Computed values

Task: estimate the r2SCAN meta-GGA result for La3Ag2Au4 (C2/m).
Answer: minimum Ag–Au interatomic distance 2.73 angstrom and minimum La–Au interatomic distance 3.26 angstrom

Q: What does r2SCAN meta-GGA give for Ti2Pd3 (C2/m)?
A: The minimum Ti–Pd interatomic distance is 2.65 angstrom.

Task: estimate the r2SCAN+U result for Ba₂Mn(BO₃)₂ (C2/m).
Answer: minimum B–O interatomic distance 1.38 angstrom, minimum Mn–O interatomic distance 2.18 angstrom and minimum Ba–O interatomic distance 2.74 angstrom

Q: What does r2SCAN meta-GGA give for Ca₃Pt₂Si₄ (C2/m)?
A: The minimum Pt–Si interatomic distance is 2.37 angstrom and the minimum Ca–Si interatomic distance is 3.07 angstrom.

Task: estimate the r2SCAN meta-GGA result for V12GaSn3 (Pmmm).
Answer: nearest-neighbour spacing d(V–V) 2.39 angstrom, minimum V–Ga interatomic distance 2.70 angstrom and minimum V–Sn interatomic distance 2.77 angstrom

Q: What does r2SCAN+rVV10 give for C₁₉H₁₁Cl₂F₃N₄O (Cc)?
A: The nearest-neighbour spacing d(C–C) is 1.38 angstrom and the minimum C–Cl interatomic distance is 1.72 angstrom.

Task: estimate the r2SCAN meta-GGA result for BaAg₂InGe (Imm2).
Answer: minimum Ag–Ge interatomic distance 2.67 angstrom, minimum In–Ge interatomic distance 2.79 angstrom and minimum Ba–Ge interatomic distance 3.50 angstrom

Q: What does r2SCAN meta-GGA give for Sc₅FeZn₄ (P4/mmm)?
A: The minimum Sc–Fe interatomic distance is 2.80 angstrom and the minimum Sc–Zn interatomic distance is 2.87 angstrom.

Q: What does r2SCAN meta-GGA give for YScAl₂ (Fm3̄m)?
A: The minimum Sc–Al interatomic distance is 3.02 angstrom and the minimum Y–Al interatomic distance is 3.02 angstrom.

Q: What does r2SCAN meta-GGA give for TlSrAlF₆ (Imma)?
A: The minimum Al–F interatomic distance is 1.78 angstrom, the minimum Sr–F interatomic distance is 2.36 angstrom and the minimum Tl–F interatomic distance is 2.74 angstrom.

Task: estimate the r2SCAN meta-GGA result for ZrTiSnC (P6₃mc).
Answer: minimum Ti–C interatomic distance 2.16 angstrom, minimum Zr–C interatomic distance 2.30 angstrom and minimum Ti–Sn interatomic distance 2.97 angstrom

Q: What does r2SCAN meta-GGA give for TeO₃ (P6₃22)?
A: The minimum Te–O interatomic distance is 1.93 angstrom.

Q: What does r2SCAN meta-GGA give for Ca₂Ag₄In₅ (Immm)?
A: The minimum Ag–In interatomic distance is 2.77 angstrom and the minimum Ca–Ag interatomic distance is 3.06 angstrom.

Task: estimate the r2SCAN+rVV10 result for Cs₅LiAs₂ (P6₃/mmc).
Answer: minimum Li–As interatomic distance 2.44 angstrom, minimum Cs–As interatomic distance 3.61 angstrom and minimum Cs–Li interatomic distance 3.61 angstrom

Task: estimate the r2SCAN meta-GGA result for YSc₂Cu₄Ge₂Si₂ (Immm).
Answer: minimum Cu–Si interatomic distance 2.43 angstrom, nearest-neighbour spacing d(Ge–Ge) 2.46 angstrom, minimum Sc–Si interatomic distance 2.83 angstrom and minimum Y–Ge interatomic distance 2.86 angstrom

Q: What does r2SCAN+rVV10 give for RbPuGeSe₃ (P2₁/m)?
A: The minimum Ge–Se interatomic distance is 2.44 angstrom, the minimum Pu–Se interatomic distance is 2.88 angstrom and the minimum Rb–Se interatomic distance is 3.43 angstrom.

Q: What does r2SCAN+U give for Tl₂MnCr₃F₁₂ (R3̄m)?
A: The minimum Cr–F interatomic distance is 1.92 angstrom, the minimum Mn–F interatomic distance is 2.10 angstrom and the minimum Tl–F interatomic distance is 2.77 angstrom.

Task: estimate the r2SCAN+rVV10 result for C₂₁H₃₄O₄SSi (P1).
Answer: minimum H–O interatomic distance 0.97 angstrom, minimum H–C interatomic distance 1.08 angstrom, nearest-neighbour spacing d(C–C) 1.33 angstrom, minimum C–O interatomic distance 1.42 angstrom, minimum O–S interatomic distance 1.45 angstrom and minimum Si–O interatomic distance 1.66 angstrom

Q: What does r2SCAN+rVV10 give for Li₃GdAt₆ (C2)?
A: The minimum Li–At interatomic distance is 2.99 angstrom and the minimum Gd–At interatomic distance is 3.14 angstrom.

Q: What does r2SCAN meta-GGA give for Bi₂ThO₄Se (P4/mmm)?
A: The minimum Bi–O interatomic distance is 2.33 angstrom, the minimum Th–O interatomic distance is 2.41 angstrom and the minimum Bi–Se interatomic distance is 3.33 angstrom.

Q: What does r2SCAN meta-GGA give for YHfRh (Imma)?
A: The minimum Hf–Rh interatomic distance is 2.77 angstrom and the minimum Y–Rh interatomic distance is 2.93 angstrom.

Task: estimate the r2SCAN meta-GGA result for Zn₅In (Cmmm).
Answer: nearest-neighbour spacing d(Zn–Zn) 2.68 angstrom and minimum Zn–In interatomic distance 2.85 angstrom

Q: What does r2SCAN meta-GGA give for AmOS (Cmce)?
A: The nearest-neighbour spacing d(S–S) is 2.10 angstrom and the minimum Am–O interatomic distance is 2.34 angstrom.

Task: estimate the r2SCAN meta-GGA result for Ag₂SiSe₃ (P2₁/c).
Answer: minimum Si–Se interatomic distance 2.24 angstrom and minimum Ag–Se interatomic distance 2.66 angstrom

Q: What does r2SCAN meta-GGA give for MgCu₅Zn₄ (P4/mmm)?
A: The minimum Cu–Zn interatomic distance is 2.51 angstrom and the minimum Mg–Cu interatomic distance is 2.71 angstrom.

Q: What does r2SCAN meta-GGA give for Y₆Mg₅Ge (Cmmm)?
A: The minimum Y–Ge interatomic distance is 3.12 angstrom and the minimum Y–Mg interatomic distance is 3.18 angstrom.

Task: estimate the r2SCAN meta-GGA result for Ba5Re3O15Br (P63cm).
Answer: minimum Re–O interatomic distance 1.74 angstrom, minimum Ba–O interatomic distance 2.73 angstrom and minimum Ba–Br interatomic distance 3.46 angstrom

Task: estimate the r2SCAN+rVV10 result for Cs2KRuCl6 (Fm-3m).
Answer: minimum Ru–Cl interatomic distance 2.37 angstrom, minimum K–Cl interatomic distance 2.92 angstrom and minimum Cs–Cl interatomic distance 3.75 angstrom

Task: estimate the r2SCAN meta-GGA result for NaMgHSe (R3̄m).
Answer: minimum Mg–H interatomic distance 1.81 angstrom, minimum Na–H interatomic distance 2.55 angstrom, minimum Mg–Se interatomic distance 2.57 angstrom and minimum Na–Se interatomic distance 3.04 angstrom

Task: estimate the r2SCAN+U result for V₂SbO₆ (P4₂nm).
Answer: minimum V–O interatomic distance 1.91 angstrom and minimum Sb–O interatomic distance 1.97 angstrom

Q: What does r2SCAN+U give for Cs₂Ni₃PdF₁₂ (R3̄m)?
A: The minimum Pd–F interatomic distance is 1.93 angstrom, the minimum Ni–F interatomic distance is 1.96 angstrom and the minimum Cs–F interatomic distance is 3.03 angstrom.

Task: estimate the r2SCAN meta-GGA result for Sr₃CrN₄ (Pmn2₁).
Answer: minimum Cr–N interatomic distance 1.71 angstrom and minimum Sr–N interatomic distance 2.34 angstrom